Formula	System	Functional	Remark	CQ(⁵³Cr) [MHz]
β-Si3N4	Cr on the Si site, charge -2, spin 2, about Cs symmetry, nucleus: Cr with 4 N at 1.94 to 2.00 Å, part of the defect and with the most spin	DD-PBE0 on HSE06 geometries	not checked against measurements; the sign means little, as η is near 1	37.5